DFT results

potassium calcium bromide(0001) slab in R-3, d_slab = 14.3 Å by TM (remark: doubtful: it includes the strain energy of another functional's geometry) => surface formation energy 0.12 J m-2
Ca5RhPd4 in P4/mmm, (110) surface, 5.0 Å film by r2SCAN+SOC => E_vac − EF 2.73 eV
Ti3S in Cmcm by HSE12 => density of electronic states g(E) within roughly 0.2 eV on either side of the Fermi level 0.326 states/eV per atom
HfNb2Mo8 in C2/m by MACE-MPA-0 (machine-learned potential) => lowest Γ-point phonon frequency excluding acoustic modes (imaginary reported as negative) 103.3 cm-1
NbCuSe2 in P63mc by hybrid DFT (HSE06) (remark: doubtful: it includes the strain energy of another functional's geometry) => ΔHf -0.76 eV atom⁻¹
BaOsCoO6 in P312 by DFT-PBEsol => B0 102 GPa
MgPt2Si2 in C2/m, (010) surface, 13.7 Å film by hybrid DFT (HSE06) => calculated VBM–CBM gap 0.00 eV
In2Si2O7 in Fd-3m, Se substituting for In, 1 in 8 by DFT-PBEsol (remark: doubtful: the cell isn't fully relaxed) => ΔE_sub 4.65 eV